Simulation summary

formula; symmetry; system; theory; remark; result
Cu6ScO8; Fm-3m, No. 225; neutral V_Cu center, 30-atom supercell; PBEsol+DMFT; -; "largest lasting moment of a d shell in the paramagnet 0.551 μB; largest instantaneous moment of a d shell 0.902 μB"
VB2F8; C2/m; neutral F interstitial, 33-atom cell; PBEsol+DMFT; -; "largest lasting moment of a d shell in the paramagnet 2.988 μB; largest instantaneous moment of a d shell 3.007 μB"
Mo3Al2C; P4132; (001) surface, 3.4 Å film; PBEsol+DMFT; -; "largest lasting moment of a d shell in the paramagnet 0.304 μB; largest instantaneous moment of a d shell 1.801 μB; mass enhancement of the quasiparticles 1.181"
CoInAgCu2; Cmcm; -; PBEsol+DMFT; -; "largest lasting moment of a d shell in the paramagnet 1.335 μB; largest instantaneous moment of a d shell 1.736 μB; mass enhancement of the quasiparticles 4.573"
NiRh2MgN; P4/mmm, No. 123; neutral V_N center, 30-atom supercell; PBEsol+DMFT; -; "largest lasting moment of a d shell in the paramagnet 0.235 μB; largest instantaneous moment of a d shell 1.205 μB"
HfZrTaNbSn2; C2; -; PBEsol+DMFT; -; "largest lasting moment of a d shell in the paramagnet 0.073 μB; largest instantaneous moment of a d shell 1.704 μB; mass enhancement of the quasiparticles 1.025"
TiTaO4; P2/c; (001) surface, 5.0 Å film; PBEsol+DMFT; -; "largest lasting moment of a d shell in the paramagnet 0.400 μB; largest instantaneous moment of a d shell 1.280 μB; mass enhancement of the quasiparticles 1.745"
Nb2Ir2In; P4/mbm; (100) surface, 11.5 Å film; PBEsol+DMFT; -; "largest lasting moment of a d shell in the paramagnet 0.310 μB; largest instantaneous moment of a d shell 1.769 μB; mass enhancement of the quasiparticles 1.130"
Ni5Rh6; P-1, No. 2; -; PBEsol+DMFT; -; "largest lasting moment of a d shell in the paramagnet 0.239 μB; largest instantaneous moment of a d shell 1.292 μB; mass enhancement of the quasiparticles 1.570"
V2Mo2S5Te3; P3m1, No. 156; -; PBEsol+DMFT; -; "largest lasting moment of a d shell in the paramagnet 0.619 μB; largest instantaneous moment of a d shell 1.908 μB"
Ni2PdCo3; P-6m2, No. 187; -; PBEsol+DMFT; -; "largest lasting moment of a d shell in the paramagnet 1.270 μB; largest instantaneous moment of a d shell 1.770 μB; mass enhancement of the quasiparticles 2.867"
AgNiPtO4; Imma; neutral O vacancy (next to 1 Ag, 1 Ni and 2 Pt), 28-atom cell; PBEsol+DMFT; -; "largest lasting moment of a d shell in the paramagnet 1.675 μB; largest instantaneous moment of a d shell 1.785 μB"
Ir4Fe; C2/m, No. 12; Al_Fe center, on 1 of 6 sublattice sites; PBEsol+DMFT; -; "largest lasting moment of a d shell in the paramagnet 1.767 μB; largest instantaneous moment of a d shell 2.388 μB"
CuAgO2; P6_3/mmc, No. 194; -; PBEsol+DMFT; -; "largest lasting moment of a d shell in the paramagnet 0.593 μB; largest instantaneous moment of a d shell 1.009 μB"
CuAuNi2; I-4m2, No. 119; -; PBEsol+DMFT; -; "largest lasting moment of a d shell in the paramagnet 0.354 μB; largest instantaneous moment of a d shell 1.013 μB"
SnMo2WS8; P3m1, No. 156; -; PBEsol+DMFT; -; "largest lasting moment of a d shell in the paramagnet 0.003 μB; largest instantaneous moment of a d shell 1.751 μB"
Au3MnTi4; P4/mmm, No. 123; neutral Ti_Au center (12-fold site), 32-atom supercell; PBEsol+DMFT; -; "largest lasting moment of a d shell in the paramagnet 0.414 μB; largest instantaneous moment of a d shell 1.808 μB"
Nb2Ta2SrO6; P4/mmm, No. 123; neutral V_O center (4-fold site), 33-atom supercell; PBEsol+DMFT; -; "largest lasting moment of a d shell in the paramagnet 0.037 μB; largest instantaneous moment of a d shell 1.635 μB"
Ni4Co (100) surface; C2/m, No. 12; film 3.5 angstroms in thickness; PBEsol+DMFT; -; "largest lasting moment of a d shell in the paramagnet 1.637 μB; largest instantaneous moment of a d shell 1.883 μB; mass enhancement of the quasiparticles 4.390"
Ti2Co4Al3; P-3m1; Si substituting for Al (14-fold site), 1 in 12; PBEsol+DMFT; -; "largest lasting moment of a d shell in the paramagnet 0.435 μB; largest instantaneous moment of a d shell 1.593 μB"
CrPd9Ag2; P4/mmm; -; PBEsol+DMFT; not the ground state; "largest lasting moment of a d shell in the paramagnet 4.206 μB; largest instantaneous moment of a d shell 4.312 μB"
Ga4NiPd2Ca; R-3m, No. 166; Pt_Pd center, on 1 of 8 sublattice sites; PBEsol+DMFT; -; "largest lasting moment of a d shell in the paramagnet 0.056 μB; largest instantaneous moment of a d shell 0.960 μB"
Fe7B3; P6_3mc, No. 186; -; PBEsol+DMFT; -; "largest lasting moment of a d shell in the paramagnet 1.089 μB; largest instantaneous moment of a d shell 2.051 μB"
Ga7Te10; R32, No. 155; Pd_Te center (site 5 of 5), on 1 of 20 sublattice sites; PBEsol+DMFT; -; "largest lasting moment of a d shell in the paramagnet 0.000 μB; largest instantaneous moment of a d shell 0.593 μB"